DFT-r2SCAN predicts that an O atom (bonded to 3 In, 1 Ga and 1 Zn; to 2 In, 1 Ga and 1 Zn without the defect; 3.81 Å from the defect) at interstitial H (charge +1; as a hydroxyl; nearest metals Zn at 2.3 Å, Ga at 2.5 Å, In at 2.6 Å, Zn at 2.8 Å and In at 2.9 Å) in a-InGaZnO$_{4}$ at a low density of 5.53 g/cm³ (remark: such values missed their lab check; a learned potential made the glass) has a nuclear quadrupole coupling constant C_Q of ¹⁷O of -1.92 MHz and a quadrupolar asymmetry parameter η$_{Q}$ of 0.70.
LAK on r2SCAN geometries gives an O atom (of a hydroxyl; neighbours Ga at 2.15 Å (which has 5 O), In at 2.16 Å (5 O); H at 0.967 Å; 0.97 Å from the defect) at interstitial H (charge +1; as a hydroxyl; nearest metals Ga at 2.6 Å, In at 2.6 Å, In at 2.6 Å, In at 3.0 Å and Zn at 3.2 Å) in amorphous InGaZnO_x (In/Ga/Zn molar ratio 3/1/1) (remark: such values missed their lab check; a learned potential made the glass) a nuclear quadrupole coupling constant C_Q of ¹⁷O of -7.05 MHz and a quadrupolar asymmetry parameter η$_{Q}$ of 0.42.
DFT-r2SCAN gives an O atom (bonded to 2 In and 2 Zn; 2.92 Å from the defect) at an O vacancy holding two H (charge +2; as one H on metal and a hydroxyl; the missing O was bonded to 2 In and 2 Zn; nearest metals Zn at 2.0 Å, In at 2.1 Å, In at 2.6 Å, Zn at 3.0 Å and Zn at 3.0 Å) in amorphous In-Zn oxide (In:Zn = 1:2) (remark: such values missed their lab check; a learned potential made the glass) a nuclear quadrupole coupling constant C_Q of ¹⁷O of 0.97 MHz and a quadrupolar asymmetry parameter η$_{Q}$ of 0.80.
HSE06 on r2SCAN geometries gives an O atom (bonded to 1 In and 2 Ga; to 3 In and 1 Ga without the defect; 2.45 Å from the defect) at an O vacancy holding one H (charge -1; as H on metal; the missing O was bonded to 3 In and 1 Ga; nearest metals In at 1.7 Å, Ga at 2.2 Å, In at 2.2 Å, Ga at 2.5 Å and Ga at 3.5 Å) in amorphous In-Ga oxide (In:Ga = 2:1) (remark: such values missed their lab check; a learned potential made the glass; metals trap two of the electrons, and in HSE06 such forms are almost never as stable as charge +1) a nuclear quadrupole coupling constant C_Q of ¹⁷O of -5.96 MHz.